DFT results

N-doped amorphous In-Ga-O (one N_O, In:Ga = 1:2) (charge +1, as N bonded to an O, with O bonded to Ga at 2.13 Å, In at 2.21 Å, and N bonded to Ga at 1.92 Å, Ga at 1.97 Å, Ga at 2.09 Å) was studied in r2SCAN (remark: a learned potential made the glass), where its O-N bond length equals 1.540 Å, its highest harmonic wavenumber of the defect's atoms, with the host held equals 750 cm-1, its Bader charge of that O equals -0.87 e and its Bader charge of that N equals -0.97 e.
The etch step (*O)2SiF2 + HCl(g) + H2O(g) → (*O)SiClF2 + *OH + H2O(g) (HCl breaking the Si-O back bond, with H2O as the proton's relay) on α-quartz SiO2(0001) with 9.7 geminal silanols per nm² (1.44 nm² cell) was studied in r2SCAN+rVV10 (remark: not checked against measurements), where its reaction energy (from the separated reactants to the separated products) equals 0.58 eV, its reaction energy (from the separated reactants to the separated products, at the best site found) equals 0.14 eV and its reaction energy (from the separated reactants to the adsorbed products, before desorption) equals -0.05 eV.
a ferroelectric Pca2_1 Hf0.5Zr0.5O2(001) film sandwiched between W(110) electrodes under short-circuit conditions (8 cation planes thick, ordered alloy, bcc W strained to fit the film, abrupt single-domain model, polarization counted from cubic fluorite, with Nb in place of all the outermost cations and 1/2 O added for each outermost cation at its top interface, polarized toward the top interface) was studied in TASK on r2SCAN+rVV10 geometries (remark: not checked against measurements), where its out-of-plane electric field in the film (negative if it opposes the polarization) equals 0.0 MV/cm.
An O atom occupying a N lattice site (O_N) in β-silicon nitride (space group P63/m) (N site at Wyckoff 2c (3-fold axis), q = +1, without phonon–carrier scattering, orientational average) was studied in r2SCAN + T-matrix and Boltzmann transport (remark: this method missed its lab check on dopants that give free carriers; the defect's scattering is probably a little low; this method makes the pure crystal's conductivity far too high; a defect's relative effect may be much too large), where its threshold defect concentration (lowering the lattice thermal conductivity at 300 K by 10%) equals 1.2e+20 cm⁻³.
Within RPBE, the (332)[1-10] symmetric tilt grain boundary in C11b WSi2 (remark: not checked against measurements) is found to have a grain boundary energy of 1.717 J/m².
dissociation of adsorbed SiH3I into SiH3* and I* on Si-terminated C54 TiSi2(111) was studied in rev-vdW-DF2 (remark: this method missed its lab check; it probably has a faster way to split), where its energy of the transition state relative to the gas-phase reactant equals -0.12 eV.
Mo(CO)5/Mo(111) was studied in rev-vdW-DF2 (remark: some starts fell apart, so it may be short-lived), where its shortest bond from adsorbate Mo to surface Mo equals 2.77 Å, its shortest bond from adsorbate C to surface Mo equals 2.01 Å, its shortest bond from adsorbate O to surface Mo equals 2.16 Å, its longest Mo-C bond length within the adsorbate equals 2.55 Å and its longest C-O bond length within the adsorbate equals 1.32 Å.
Within PBE0-D3(BJ)/SMD//B3LYP-D4, the aqueous cleavage of the Si-C bond of Si(OH)3-CH2OH (a cluster model of a low-k film, as made or after a plasma) by HF (plus 3 explicit H2O, etchant conc. 1 M, proceeding associatively) (remark: this method missed its lab check) is found to have a Gibbs energy barrier at 25 °C (largest rise from the reactants or any minimum reached first) of 147.4 kJ/mol and a log10 of the Eyring rate per bond in s⁻¹ (25 °C, 1 mol/L of etchant) of -13.0.
Within HSE06 (relaxed in HSE06), oxygen vacancy (V_O) in a-In2O3 (model 3 (180 atoms/cell), Fermi level at EC, reservoir ½O2) (remark: a learned potential made the glass; not checked against measurements) is found to have a formation energy at the most stable site (charge +2) of 1.43 eV and a formation energy at the most stable site (charge 0) of 2.39 eV.
Within r2SCAN+rVV10, a neutral As atom on Si's site in 4H-SiC(000-1) surface covered with H atoms (simulation box cross-sectional area: 0.98 nm2) (remark: a state is metallic, and so sensitive to the k-mesh) is found to have a mean length of the As atom's bonds to the host (in the fourth atomic layer) of 1.93 Å and a mean length of the As atom's bonds to the host (in the sixth atomic layer) of 1.93 Å.
P42/nmc tetragonal ZrO2 containing 6.25% cerium on the metal sites (εxx = εyy = +2% referred to the polar phase's (111) plane, this phase's own lowest-energy orientation, one SQS realization, Zr30Ce2O64) was studied in r2SCAN+rVV10 (remark: the tetragonal cell is distorted, and is tetragonal only on average), where its volume per cation site equals 34.75 Å³ and its mean in-plane stress (positive if tensile) equals 3.1 GPa.
splitting of chemisorbed CH2OH into adsorbed HCHO and a hydrogen adatom on Al-terminated Al3Ta(110) was studied in rev-vdW-DF2 (remark: not checked against measurements), where its reaction energy (each species adsorbed separately) equals 0.01 eV.
Within HSE06-D3(BJ)//r2SCAN+rVV10, the ligand transfer O* + Hhfac → O-H* + hfac*, which hands hfac to a top Mg atom (originally bonded to 5 O) on bare MgO(100) (1.41 nm² cell) (remark: not checked against measurements) is found to have a reaction energy (from the separated reactants to the product) of -2.12 eV.
a freestanding Hf0.5Zr0.5O2 membrane with (010) faces and 6 cation layers, derived from the monoclinic P21/c polymorph (Hf and Zr planes interleaved one by one, top and bottom faces each gaining 2 O as peroxide per 27 Å² cell) was studied in r2SCAN+rVV10 (remark: not checked against measurements), where its mean bond length of O bound to 4 cations (at the surface) equals 2.20 Å, its mean Bader charge of O bound to 4 cations (at the surface) equals -1.35 e, its mean bond length of peroxide O bound to 2 cations (at the surface) equals 2.16 Å and its mean Bader charge of peroxide O bound to 2 cations (at the surface) equals -0.65 e.
Within RPBE + a Boltzmann size-effect model, CaCu2Si2 (space group I4/mmm) (no grain boundaries, completely diffuse surface scattering, orientation average) (remark: not checked against measurements; its bulk resistivity comes from a calculation that missed its lab check) is found to have a square-wire resistivity at 295 K (5 nm wide) of 34.7 μΩ cm, a square-wire resistivity at 295 K (10 nm wide) of 21.9 μΩ cm, a square-wire resistivity at 295 K (20 nm wide) of 15.4 μΩ cm and a square-wire resistivity at 295 K (50 nm wide) of 11.6 μΩ cm.
Within harmonic transition-state theory on RPBE//rev-vdW-DF2, the reaction IrO(chd)* → Ir(chd)* + O* on Ir(111) (chd: 1,3-cyclohexadiene) is found to have a log10 of the forward rate constant in s⁻¹ (200 °C) of 13.0, a log10 of the forward rate constant in s⁻¹ (300 °C) of 13.1, a log10 of the forward rate constant in s⁻¹ (400 °C) of 13.1 and a log10 of the backward rate constant in s⁻¹ (300 °C, per site at unit coverages) of 5.8.
Within RPBE, a 3-atom Cu cluster on TiN(111), with a full layer of O in the places of the next N, and H on one O in three (non-reacted adsorption configuration) (remark: the same calculation in r2SCAN+rVV10 missed its lab check; an idealized termination) is found to have an energy of the heaped or upright form less the flat-lying form of -1.27 eV.
Within r2SCAN molecular dynamics, one impact of a neutral 25 eV He atom on bare W(100) (incident along the normal, on a line that passes 1.27 Å from W at the top and 1.01 Å from W 1.5 Å below the top, slab at 0 K, depths below the host's highest atom, negative above it) (remark: one trajectory, not a mean) is found to have a kinetic energy of the slab (at 73.3 fs) of 1.13 eV.
Within r2SCAN ΔSCF on r2SCAN+rVV10 geometries, an Al atom (bonded to 2 C and Cl) of gaseous chlorodimethylaluminium (AlMe2Cl) (molecule in isolation) (remark: its lab check passed, but lacked some of these elements) is found to have a core-level Al 2p3/2 binding-energy shift (relative to Al bonded to 3 Cl in gaseous AlCl3) of -2.18 eV, an initial-state part of the Al 2p3/2 shift (relative to Al bonded to 3 Cl in gaseous AlCl3) of -2.27 eV and a final-state (screening) part of the Al 2p3/2 shift (relative to Al bonded to 3 Cl in gaseous AlCl3) of 0.09 eV.
A Ti interstitial (Ti_i) in LiNbO3-type lithium tantalate was studied in r2SCAN with HSE06 band edges (remark: a lower state may be missing; the guest may have taken a host atom's site; less sure for a partly filled d or f shell; the host's gap is unsure), where its transition level above valence band (+4/+3) equals 3.89 eV, its transition level below conduction band (+4/+3) equals 1.54 eV, its transition level above valence band (+1/0) equals 4.99 eV and its transition level below conduction band (+1/0) equals 0.45 eV.
A C atom (bonded to 2 H, O and C) of gaseous butanol (BuOH) (molecule in isolation) was studied in PBEsol ΔSCF on r2SCAN+rVV10 geometries, where its core-level C 1s binding energy (from the vacuum level, calibrated to one measured line) equals 292.10 eV and its core-level C 1s binding-energy shift (relative to C bonded to 4 H in gaseous CH4) equals 1.26 eV.
Within scalar-relativistic CCSD(T), an isolated Si⁰–Pb⁰ atom pair (lowest electronic state found, relative to the separated-atom limit) (remark: not checked against measurements; less sure, as one determinant describes the pair poorly) is found to have an interaction energy (0.6 Å apart) of 959.5 eV.
Within HSE06, the vacancy-Si pair (V_Al–Si_Al) in corundum (aluminum oxide) (ground-state configuration in each charge state) (remark: the supercell may bias an open shell's anisotropy; not checked against measurements) is found to have a slope of the formation energy with tensile biaxial strain in the (001) plane (charge -1, Fermi level at the valence band top) of 14 meV/%, a slope of the formation energy with tensile strain under uniaxial stress along [100] (charge -1, Fermi level at the valence band top, minimum over orientations) of -7 meV/% and a slope of the formation energy with tensile strain under uniaxial stress along [100] (charge -1, Fermi level at the valence band top, maximum over orientations) of 17 meV/%.
Within harmonic transition-state theory on optB88-vdW//rev-vdW-DF2, the reaction SiF2N(CH3)2* → N(CH3)2* + SiF2* on Ru/Si-terminated CsCl-type RuSi(110) (remark: the same calculation in rev-vdW-DF2 missed its lab check on barriers) is found to have a log10 of the forward rate constant in s⁻¹ (200 °C) of 3.7, a log10 of the forward rate constant in s⁻¹ (300 °C) of 5.5, a log10 of the forward rate constant in s⁻¹ (400 °C) of 6.7 and a log10 of the backward rate constant in s⁻¹ (300 °C, per site at unit coverages) of 11.9.
The reaction Ti-O + H2O → Ti-OH + H-O of one molecule with one Ti-O bond in SrTiO3 glass (one site chosen for a low-lying TS, bond length 1.76 Å, attacked Ti neighbors: 5 O, leaving O neighbors: 1 Ti + 2 Sr, angles to the bond: 96°, 141°) was studied in PBE0-D3(BJ) on r2SCAN+rVV10 geometries (remark: a learned potential made the glass), where its computed gap of the cell at Γ (before the molecule comes) equals 5.50 eV and its computed gap of the cell at Γ (with the molecule beside it, before it reacts) equals 5.56 eV.
Ge (Fd-3m) with Ga on 1.56% of the Ge sites (6.8×10²⁰ cm⁻³) (periodic array of neutral dopants, at the undoped r2SCAN lattice, no spin-orbit coupling, conduction band edge taken at L) was studied in r2SCAN (remark: not checked against measurements), where its Fermi level below the valence band edge (undoped host with as many holes in rigid bands) equals 0.328 eV and its density of states at the Fermi level (undoped host with as many holes in rigid bands) equals 3.4e+21 per eV per cm³.
The mean spectrum of 8 random O atoms in amorphous mixed oxide of indium, gallium and zinc in the atomic proportions 2:2:1 (quenched structure 2, no defects, broadening of 1 eV, energy axis shifted so the ZnO peak matches experiment) was studied in LAK with a full core hole on r2SCAN geometries (remark: such values missed their lab check; a learned potential made the glass), where its onset of the O K-edge absorption (where the cross-section reaches 0.25 Mb) equals 531.70 eV, its centroid of the O K-edge absorption (over 528 to 548 eV) equals 538.32 eV, its peak energy of the O K-edge absorption (1st of 2 peaks) equals 533.9 eV and its peak energy of the O K-edge absorption (2nd of 2 peaks) equals 535.7 eV.
Within transition-state theory on r2SCAN+rVV10, one H2O molecule in BPSG oxide with atomic ratios B/Si = 3/14 and P/Si = 2/14 (simulation cell Si28B6P4O75) (at the bottleneck in one glass model, encircled by 6 Si, 1 B, 1 P and 8 O atoms, centred 2.13 Å from the closest atom of the undistorted host, tightest contact 1.77 Å from guest H to host O) (remark: not checked against measurements; the glass is a bond-switching model; may hold only below about 10^2 Pa; a lower path may be missing; uncertain by an order of magnitude or more; a real film may be far more permeable) is found to have a log10 of the permeability in mol/(m s Pa) (that cell's, dilute gas, 25 °C) of -16.8.
Within TASK, an O vacancy with added N near the interface of amorphous Al2O3 on amorphous InGa3Zn2O8 (0.3 Å into the amorphous InGa3Zn2O8 from interface 1) (remark: one site in one model; a metastable level in HSE06; the glass itself may hold the carrier; the same calculation in HSE06 missed its lab check) is found to have a transition level above valence band of amorphous InGa3Zn2O8 (+1/0) of 0.39 eV.
An O atom (neighbours Zn at 1.98 Å (which has 4 O), Zn at 2.00 Å (4 O), Zn at 2.06 Å (4 O), In at 2.17 Å (5 O); 2.73 Å from the defect) at an O vacancy (charge 0; the missing O was bonded to 3 In; nearest metals In at 1.8 Å, In at 1.9 Å, In at 2.7 Å, Zn at 3.0 Å and Zn at 3.3 Å) in amorphous In-Zn mixed oxide with a molar In-to-Zn ratio of 1:1 (broadening width 1 eV, energies corrected to reproduce the experimental peak in ZnO) was studied in r2SCAN with a full core hole (remark: not checked against measurements; a learned potential made the glass), where its peak cross-section of the O K-edge absorption (1st of 5 peaks) equals 0.94 Mb, its peak cross-section of the O K-edge absorption (2nd of 5 peaks) equals 1.02 Mb, its peak cross-section of the O K-edge absorption (3rd of 5 peaks) equals 0.70 Mb, its peak cross-section of the O K-edge absorption (4th of 5 peaks) equals 0.42 Mb and its peak cross-section of the O K-edge absorption (5th of 5 peaks) equals 0.43 Mb.
The reaction Al* + 3 F* + 2 SiH4(g) → Al vacancy + AlH2F(g) + 2 SiH3F(g) at a top Al atom (originally bonded to 4 F and 2 O) on amorphous AlOF (in a rebuilt form of the surface, 1.39 nm² cell) was studied in r2SCAN+rVV10 (remark: this method missed its lab check on which materials etch; one site of one small amorphous model), where its overall reaction energy per atom removed equals 6.74 eV.
Within PBE0-D3(BJ), the gas-phase reaction SiF4(PH3) → SiF4 + PH3 (remark: not checked against measurements; a ligand is only loosely held) is found to have a bond dissociation enthalpy at 298 K of 4.4 kJ/mol and a reaction entropy at 298 K and 1 bar of 92 J/(mol K).